* Ga3K (I-4m2), evaluated at temperature T = 300 K: r²SCAN 3rd-order/2nd-order force ratio in percent for thermal displacements with classical statistics 21, 4ph percentage of the scattering rate of heat-carrying modes 8, tunnelling contribution as a percentage of thermal conductivity 13
* ScSrTe4Y (P2/m), evaluated at temperature T = 600 K: r2SCAN+rVV10 3rd-order/2nd-order force ratio in percent for thermal displacements with classical statistics 27, 4ph percentage of the scattering rate of heat-carrying modes 11, tunnelling contribution as a percentage of thermal conductivity 10
* Bi2CeLi3 (P-3m1), evaluated at temperature T = 600 K: r²SCAN 3rd-order/2nd-order force ratio in percent for thermal displacements with classical statistics 30, 4ph percentage of the scattering rate of heat-carrying modes 34, tunnelling contribution as a percentage of thermal conductivity 6
* 1T-Gd2CCl2 (P-3m1), at 600 K: r2SCAN+rVV10 3rd-order/2nd-order force ratio in percent for thermal displacements with classical statistics 26, 4ph percentage of the scattering rate of heat-carrying modes 11, tunnelling contribution as a percentage of thermal conductivity 5
* Ti4ON3 (Pm-3m), at 600 K: r²SCAN 3rd-order/2nd-order force ratio in percent for thermal displacements with classical statistics 19, 4ph percentage of the scattering rate of heat-carrying modes 40, tunnelling contribution as a percentage of thermal conductivity 2
* KPt2Se3 (R-3m), evaluated at temperature T = 300 K: r2SCAN+rVV10 3rd-order/2nd-order force ratio in percent for thermal displacements with classical statistics 17, 4ph percentage of the scattering rate of heat-carrying modes 10, tunnelling contribution as a percentage of thermal conductivity 3
* magnesium telluride (R-3m), evaluated at temperature T = 600 K: r2SCAN+rVV10 3rd-order/2nd-order force ratio in percent for thermal displacements with classical statistics 30, 4ph percentage of the scattering rate of heat-carrying modes 22, tunnelling contribution as a percentage of thermal conductivity 2
* Co2FeAl (Fm-3m), at 600 K: r²SCAN 3rd-order/2nd-order force ratio in percent for thermal displacements with classical statistics 17, 4ph percentage of the scattering rate of heat-carrying modes 15, tunnelling contribution as a percentage of thermal conductivity 2
* As4Ga4SZn (R3m), evaluated at temperature T = 300 K: r²SCAN 3rd-order/2nd-order force ratio in percent for thermal displacements with classical statistics 17, 4ph percentage of the scattering rate of heat-carrying modes 9, tunnelling contribution as a percentage of thermal conductivity 1
* Ag2AlGaTe4 (I-4), evaluated at temperature T = 300 K: r2SCAN+rVV10 3rd-order/2nd-order force ratio in percent for thermal displacements with classical statistics 22, 4ph percentage of the scattering rate of heat-carrying modes 26, tunnelling contribution as a percentage of thermal conductivity 5
* Ba6ZnRu2O12 (C2/m), at 600 K: r²SCAN 3rd-order/2nd-order force ratio in percent for thermal displacements with classical statistics 24, 4ph percentage of the scattering rate of heat-carrying modes 13
* As2HgO6 (P-31m), evaluated at temperature T = 600 K: r²SCAN 3rd-order/2nd-order force ratio in percent for thermal displacements with classical statistics 16, 4ph percentage of the scattering rate of heat-carrying modes 13, tunnelling contribution as a percentage of thermal conductivity 10